First-principles data

With r2SCAN, we obtain for interstitial O next to a vacancy of Zr in ZrSi2 [Cmcm] (remark: not checked against measurements) a formation energy above that of the most favorable O site, at the Zr-rich extreme where the formation energy of a native defect falls to zero of 3.50 eV, a formation energy above that of the most favorable O site, at the Si-rich extreme where the formation energy of a native defect falls to zero of 0.00 eV and a formation energy above that of the most favorable O site, for chemical potentials at the middle of their allowed range of 1.15 eV.
With RPBE, we obtain for the (O_{i} + V_{Al}) complex in aluminum (Al) [Fm-3m] (remark: not checked against measurements) a defect formation energy relative to the lowest-energy O site of 0.47 eV.